{"formula": "Ni(cyclo[CCHCHCHCH])(CH2CHCH2) adsorbed on Al/Ni-terminated NiAl(110) precovered with 0.6 Ni(Cp) per nm²", "case": "slab area 1.64 × 10⁻¹⁴ cm² per cell", "xc": "optB88-vdW//rev-vdW-DF2", "remark": "the same calculation in rev-vdW-DF2 missed its lab check on clean surfaces; the clean surface's cell may differ in width", "weakening of adsorption relative to the clean surface (positive if weaker) [eV]": -0.03}
{"formula": "MoCl5 adsorbed on Mo(110) precovered with 23.2 B per nm²", "case": "1.12 nm² cell", "xc": "r2SCAN+rVV10//rev-vdW-DF2", "remark": "the same calculation in rev-vdW-DF2 missed its lab check on clean surfaces; an adsorbed state may be short-lived; it may split as it lands; it binds differently on the clean surface", "weakening of adsorption relative to the clean surface (positive if weaker) [eV]": 5.40}
{"formula": "Ru(acac)2 on Ru(0001) with 15.7 preadsorbed Si atoms per nm²", "case": "1.59 nm² cell, acac: acetylacetonate", "xc": "optB88-vdW//rev-vdW-DF2", "remark": "the same calculation in rev-vdW-DF2 missed its lab check on clean surfaces; the search may have missed a lower arrangement of the layer; it binds differently on the clean surface", "weakening of adsorption relative to the clean surface (positive if weaker) [eV]": -0.33}
{"formula": "RhCp(CO)2 adsorbed on Rh(111) precovered with 10.2 O per nm²", "case": "slab area 1.57 × 10⁻¹⁴ cm² per cell", "xc": "RPBE//rev-vdW-DF2", "remark": "the same calculation in rev-vdW-DF2 missed its lab check on clean surfaces; it may split as it lands", "weakening of adsorption relative to the clean surface (positive if weaker) [eV]": 1.55}